Calculated properties

When Al4Cu7Mn [P-1] is calculated with r²SCAN, the states at the Fermi level per eV per atom of its element (Mn 3d) is 0.66, the states at the Fermi level per eV per atom of its element (Cu 3d) is 0.083 and the states at the Fermi level per eV per atom of its element (Al 3p) is 0.29. When TaAgRb2Te4 [Fddd] is calculated with r2SCAN+rVV10, the mean Bader charge (Rb) is 0.81 e, the mean Bader charge (Ag) is 0.05 e, the mean Bader charge (Ta) is 1.40 e and the mean Bader charge (Te) is -0.77 e. When Ca2MgSn9 [P4/mmm] is calculated with r²SCAN, the field gradient Vzz (Ca) is 0.21 ×10²¹ V/m², the field gradient's asymmetry (Ca) is 0.00, the quadrupole coupling size (Ca) is 0.212 MHz, the highest NQR line (Ca) is 0.045 MHz, the field gradient Vzz (Mg) is -0.07 ×10²¹ V/m² and the field gradient's asymmetry (Mg) is 0.00. We ran r2SCAN+rVV10 on ZrGaKCl6 [P4_2nm] and found that its distance to the next valence band is 0.00 eV. We ran r²SCAN on Pt2FeW [Pmmm] and found that its electrons per atom (filled shells, W 5d) is 5.0, its band centre from the Fermi level (filled shells, W 5d) is -3.43 eV, its electrons per atom (filled shells, Fe 3d) is 6.6, its band centre from the Fermi level (filled shells, Fe 3d) is -3.41 eV, its electrons per atom (filled shells, Pt 5d) is 8.9 and its band centre from the Fermi level (filled shells, Pt 5d) is -4.55 eV. We ran r²SCAN on Pd2AgS3 [P-3m1] and found that its elastic constant (C11) is 117 GPa, its elastic constant (C12) is 49.8 GPa, its elastic constant (C13) is 51.4 GPa, its elastic constant (C33) is 78.7 GPa, its elastic constant (C44) is 17.0 GPa and its elastic constant (C14) is 8.7 GPa. We ran r2SCAN+U on GaScNiO4 [Imma] and found that its mean spins with what they induce (Ni) is 2 μB. When Ni5MnP [P4/mmm] is calculated with r²SCAN, the nearest neighbours (Ni–P) is 2.21 Å and the nearest neighbours (Mn–Ni) is 2.52 Å. When CaMg4Cu2 [P42/mnm] is calculated with r²SCAN, the reflectance (450 nm) is 77 %, the reflectance (550 nm) is 82 %, the reflectance (633 nm) is 81 % and the reflectance (650 nm) is 81 %. When LaNiAl3 [Pnma] is calculated with r²SCAN, the energy of formation is -0.58 eV per atom. We ran HSE on Mn3O4F2 [P1] and found that its calculated least direct gap is 1.71 eV. We ran r2SCAN+U on Np2BaCs2O7 [I4/mmm] and found that its net moment is 0.00 μB per atom. When Y3LiSi2O8F2 [C2/c] is calculated with r²SCAN, the gap slope with pressure is 29.8 meV/GPa, the calculated gap slope with log volume is -3.47 eV, the calculated least direct gap slope with log volume is -3.41 eV and the hydrostatic bulk modulus is 116 GPa. We ran r²SCAN on Mn3Rh [I4/mmm] and found that its permittivity at 633 nm (ε1) is 3.2 and its permittivity at 633 nm (ε2) is 30. When MoScLaO6 [P312] is calculated with r²SCAN, the shear modulus is 51.0 GPa, the Young's modulus is 136 GPa, the Poisson ratio is 0.33, the density is 5.02 g/cm³, the hydrostatic bulk modulus is 130 GPa and the universal anisotropy index is 0.81. When half-Heusler lithium zinc phosphide is calculated with r²SCAN, the mean Bader basin volume (Li) is 3.3 Å³, the mean Bader basin volume (Zn) is 15.2 Å³ and the mean Bader basin volume (P) is 27.9 Å³. When La3Cu2Sn4 [C2/m] is calculated with r²SCAN, the elastic constant (C11) is 110 GPa, the elastic constant (C12) is 44.5 GPa, the elastic constant (C13) is 34.5 GPa, the elastic constant (C22) is 143 GPa, the elastic constant (C23) is 47.8 GPa and the elastic constant (C33) is 123 GPa. When KCuZrS3 [Cmcm] is calculated with r²SCAN, the hole mass (along a) is 0.31 m_e, the hole mass (along c) is 0.88 m_e and the hole mass (along b) is 21 m_e. When GaPbNaF6 [P312] is calculated with HSE, the calculated least direct gap is 6.49 eV, the calculated band gap with spin-orbit coupling is 5.76 eV and the calculated least direct gap with spin-orbit coupling is 5.78 eV. We ran r2SCAN+rVV10 shifted to the HSE06 gap on C6H14AgClN2O4 [P2_1/m] and found that its refractive index at 589 nm (at 27° from c) is 1.67, its refractive index at 589 nm (along b) is 1.67 and its refractive index at 589 nm (at 44° from a) is 1.68. When Sn2AgSe4 [I-4] is calculated with r2SCAN+rVV10, the resistivity times mean free path along worst axis is 419 ×10⁻¹⁶ Ω m². We ran r²SCAN on RhAg3F7 [Cm] and found that its field gradient Vzz (Rh) is -4.15 ×10²¹ V/m² and its field gradient's asymmetry (Rh) is 0.29. When Al2CS [P-4m2] is calculated with HSE, the calculated least direct gap is 2.26 eV and the calculated band gap with spin-orbit coupling is 1.18 eV. We ran r2SCAN+rVV10 on C17H19ClO [P-1] and found that its quadrupole coupling size (Cl) is 64.4 MHz and its highest NQR line (Cl) is 32.3 MHz.